First-principles data

When tantalum-doped monoclinic ZrO2, S.G. P21/c, cation-site fractions 12.5% Ta and 3.12% compensating vacancies (no applied stress, one SQS realization with cell contents Zr27Ta4O64) is calculated with r2SCAN (remark: not checked against measurements), the ε∞ (mean) is 4.89.
When tetragonal (P42/nmc) Hf0.5Zr0.5O2 with uncompensated vacancies on 3.12% of the O sites (stress-free, one quasi-random Hf16Zr16O62 cell) is calculated with LDA (remark: not checked against measurements), the ε∞ (mean) is 5.99.
When cation–anion codoped Pca2₁ ZrO2 (Y on 12.5% of cation sites, F on 6.25% of anion sites) (no applied stress, one SQS realization with cell contents Zr28Y4O60F4) is calculated with LDA (remark: not checked against measurements), the ε∞ (mean) is 5.20.
We ran LDA on the tetragonal (P42/nmc) phase of Hf0.25Zr0.75O2 doped with Ca on 3.12% of cation sites, with 1.56% of the O sites vacant for charge compensation (no applied stress, one SQS realization with cell contents Zr24Hf7CaO63) (remark: not checked against measurements) and found that its ε∞ (mean) is 5.44.
We ran PBEsol on vacancy-compensated Cd-doped Pca2₁ ZrO2, Cd on 9.38% of cation sites and vacancies on 4.69% of O sites (no applied stress, one SQS realization with cell contents Zr29Cd3O61) (remark: not checked against measurements; the polar phase is strongly distorted) and found that its ε∞ (mean) is 5.40.
We ran LDA on tetragonal (P42/nmc) HfO2 doped with 18.8 at.% Ce (cation basis) (no applied stress, one SQS realization with cell contents Hf26Ce6O64) (remark: not checked against measurements; the tetragonal cell is distorted, and is tetragonal only on average) and found that its ε∞ (mean) is 5.74.
We ran r2SCAN+rVV10 on sub-stoichiometric tetragonal HfO2 (P42/nmc) with 1.56% uncompensated vacancies on O sites (Hf32O63 cell, energetically most favorable orientation of this phase when held to the polar phase's (001) plane at 0% equibiaxial strain) (remark: not checked against measurements) and found that its ε∞ (mean) is 4.89.
When indium and tantalum co-doped tetragonal-phase ZrO2 (P42/nmc), at 6.25% and 6.25% of cation sites, respectively (no applied stress, one SQS realization with cell contents Zr28In2Ta2O64) is calculated with r2SCAN (remark: not checked against measurements), the ε∞ (mean) is 5.06.
When the tetragonal (P42/nmc) phase of Hf0.5Zr0.5O2 doped with Fe on 18.8% of cation sites, with 4.69% of the O sites vacant for charge compensation (no applied stress, one SQS realization with cell contents Hf13Zr13Fe6O61) is calculated with PBEsol (remark: not checked against measurements; the tetragonal cell is distorted, and is tetragonal only on average; the gap is narrow, which makes responses unsure), the ε∞ (mean) is 5.76.
We ran r2SCAN+rVV10 on the tetragonal (P42/nmc) phase of ZrO2 doped with La on 12.5% of cation sites, with 3.12% of the O sites vacant for charge compensation (epitaxially strained to the (111) plane of the polar phase at 0% biaxial strain, in its own lowest-energy orientation, single Zr28La4O62 SQS) (remark: not checked against measurements; the tetragonal cell is distorted, and is tetragonal only on average) and found that its ε∞ (mean) is 5.00.
We ran LDA on the tetragonal (P42/nmc) phase of HfO2 doped with In on 18.8% of cation sites, with 4.69% of the O sites vacant for charge compensation (no applied stress, one SQS realization with cell contents Hf26In6O61) (remark: not checked against measurements; the tetragonal cell is distorted, and is tetragonal only on average) and found that its ε∞ (mean) is 5.10.
We ran PBEsol on tetragonal (P42/nmc) ZrO2 doped with 6.25 at.% Ti (cation basis) (epitaxially strained to the (111) plane of the polar phase at 0% biaxial strain, in its own lowest-energy orientation, single Zr30Ti2O64 SQS) (remark: not checked against measurements) and found that its ε∞ (mean) is 5.62.
When scandium and fluorine co-doped monoclinic HfO2 (P21/c) with cation-site and anion-site dopant fractions of 3.12% and 1.56% respectively (no applied stress, one SQS realization with cell contents Hf31ScO63F) is calculated with r2SCAN (remark: not checked against measurements), the ε∞ (mean) is 4.52.
We ran r2SCAN on the tetragonal (P42/nmc) phase of Hf0.25Zr0.75O2 doped with Ba on 6.25% of cation sites, with 3.12% of the O sites vacant for charge compensation (no applied stress, one SQS realization with cell contents Zr23Hf7Ba2O62) (remark: not checked against measurements; the tetragonal cell is distorted, and is tetragonal only on average) and found that its ε∞ (mean) is 4.91.
When polar orthorhombic (Pca21) Hf0.75Zr0.25O2 with Sr on 6.25% of the cation sites and compensating vacancies on 3.12% of the O sites (stress-free, one quasi-random Hf23Zr7Sr2O62 cell) is calculated with LDA (remark: not checked against measurements), the ε∞ (mean) is 5.11.
We ran LDA on monoclinic P21/c Hf0.5Zr0.5O2 co-doped with In (6.25%) and Ta (6.25%) on the cation sublattice (no applied stress, one SQS realization with cell contents Hf14Zr14In2Ta2O64) (remark: not checked against measurements) and found that its ε∞ (mean) is 5.19.